First-principles data

| formula | space group | case | method | remark | result |
|---|---|---|---|---|---|
| Co6Pd intermetallic | P-3m1 | - | PBEsol+DMFT | - | largest persistent d-electron local moment in the paramagnet 1.067 μB; largest instantaneous d-shell magnetic moment 1.707 μB |
| tungsten molybdenum chromium nitride (W3MoCrN5) | P3m1 | tantalum on the tungsten site (TaW) (site 2 of 3), 1 in every 12 substituted | PBEsol+DMFT | - | largest persistent d-electron local moment in the paramagnet 1.824 μB; largest instantaneous d-shell magnetic moment 2.607 μB |
| CuSbF6 | Fm-3m | bismuth on the antimony site (BiSb), 1 in every 4 substituted | PBEsol+DMFT | - | largest persistent d-electron local moment in the paramagnet 0.957 μB; largest instantaneous d-shell magnetic moment 0.992 μB |
| FeTi2Si2 | P4/mbm | (100) surface, 9.0 Å film | PBEsol+DMFT | - | largest persistent d-electron local moment in the paramagnet 1.151 μB; largest instantaneous d-shell magnetic moment 2.107 μB; quasiparticle mass enhancement 2.161 |
| L12 Pd3Ag | - | - | PBEsol+DMFT | - | largest persistent d-electron local moment in the paramagnet 0.093 μB; largest instantaneous d-shell magnetic moment 0.681 μB; quasiparticle mass enhancement 1.188 |
| Sr2CoO2Cl2 | I4/mmm | - | PBEsol+DMFT | - | largest persistent d-electron local moment in the paramagnet 2.856 μB; largest instantaneous d-shell magnetic moment 2.886 μB |
| tungsten manganese boride (W2MnB2) | P4/mbm | - | PBEsol+DMFT | not the ground state | largest persistent d-electron local moment in the paramagnet 1.915 μB; largest instantaneous d-shell magnetic moment 2.526 μB |
| ruthenium nickel silicide (RuNiSi) | Pnma | (001) face, film 10.4 angstroms in thickness | PBEsol+DMFT | - | largest persistent d-electron local moment in the paramagnet 0.314 μB; largest instantaneous d-shell magnetic moment 1.497 μB; quasiparticle mass enhancement 1.446 |
| Cs2VCl4Br2 | I4/mmm | (101) surface, 11.9 Å film | PBEsol+DMFT | - | largest persistent d-electron local moment in the paramagnet 1.102 μB; largest instantaneous d-shell magnetic moment 1.698 μB |
| Co2PtNi intermetallic | P4/mmm | neutral nitrogen interstitial defect (N_i), 32-site supercell | PBEsol+DMFT | - | largest persistent d-electron local moment in the paramagnet 1.416 μB; largest instantaneous d-shell magnetic moment 1.821 μB |
| Fe2Si | P-3m1 | Sb substituting for Si, 16.7% Sb | PBEsol+DMFT | - | largest persistent d-electron local moment in the paramagnet 2.323 μB; largest instantaneous d-shell magnetic moment 2.583 μB |
| MnAu7 | I4/mmm | - | PBEsol+DMFT | - | largest persistent d-electron local moment in the paramagnet 3.902 μB; largest instantaneous d-shell magnetic moment 3.970 μB |
| ScFeIrRh intermetallic | F-43m | - | PBEsol+DMFT | - | largest persistent d-electron local moment in the paramagnet 2.967 μB; largest instantaneous d-shell magnetic moment 3.095 μB |
| Sr2Cu3S2O3 | Imm2 | - | PBEsol+DMFT | - | largest persistent d-electron local moment in the paramagnet 0.028 μB; largest instantaneous d-shell magnetic moment 0.581 μB; quasiparticle mass enhancement 1.010 |
| ScFeAl2 intermetallic | P4/mmm | neutral scandium on the aluminum site (ScAl), 32-site supercell | PBEsol+DMFT | - | largest persistent d-electron local moment in the paramagnet 0.325 μB; largest instantaneous d-shell magnetic moment 1.662 μB |
| chromium phosphide (CrP4) | - | (001)-oriented slab, thickness ~11 Å, As replacing the outermost P atoms | PBEsol+DMFT | - | largest persistent d-electron local moment in the paramagnet 1.978 μB; largest instantaneous d-shell magnetic moment 2.587 μB |